Q: What does HSE06 hybrid DFT give for the (112) surface of Ba3Cu2O5 (space group Immm) (ending in Cu over O, from the bulk band edges)?
A: The electron affinity χ is 2.87 eV.